{"compound": "zinc-blende Si₀.₅Ge₀.₅", "system": "complex of a Ge vacancy and F in an interstitial position, an ordered alloy, charge -2, spin 1/2, about Cs symmetry, nucleus: Ge with 3 Si at 2.39 to 2.45 Å, with the most spin, mean of 2 alike", "method": "HSE06 hybrid DFT", "remark": "the isotropic part lacks core polarization", "principal ⁷³Ge hyperfine value (smallest in size) [MHz]": -207, "principal ⁷³Ge hyperfine value (middle in size) [MHz]": -208, "principal ⁷³Ge hyperfine value (largest in size) [MHz]": -236}
{"compound": "cubic Y₂O₃", "space_group": "Ia3̄", "system": "F-for-O substitution, defect charge 0, electron spin 1/2, point symmetry ~C1", "method": "DD-PBE0 on HSE06 geometries", "remark": "this charge is never the stable one", "net spin on all the F atoms [electrons]": 0.01, "net spin on all the O atoms [electrons]": 0.37, "net spin on all the Y atoms [electrons]": 0.62}
{"compound": "Cu(111)/Pca2_1-Hf₀.₅Zr₀.₅O₂(111)/Cu(111) junction in short circuit", "system": "ferroelectric: ordered alloy, 6 cation layers, single domain, electrodes: FCC Cu strained to the ferroelectric, interfaces: abrupt, polarization reference: cubic fluorite", "method": "LDA on r2SCAN+rVV10 geometries", "remark": "the same calculation in HSE06 missed its lab check; the electrode is strained by up to 5.7%", "electron barrier (interface that the polarization points away from) [eV]": 1.39, "electron barrier (interface that the polarization points toward) [eV]": 1.26, "hole barrier (interface that the polarization points away from) [eV]": 2.58, "hole barrier (interface that the polarization points toward) [eV]": 2.72}
{"compound": "clean (110)-oriented RuAl surface", "system": "C atom (in C10H9Ru; bonded to H, 2 C and Ru, and to Ru of the surface) of reacted RuCp2 (split into C10H9Ru (on Al and Ru) and H (on Ru)), coverage = 1.00/nm2", "method": "RPBE ΔSCF on r2SCAN+rVV10 geometries", "remark": "its lab check passed, but had no case like this; other products may be lower", "core-level C 1s binding energy (from the Fermi level, calibrated to one measured line) [eV]": 284.51}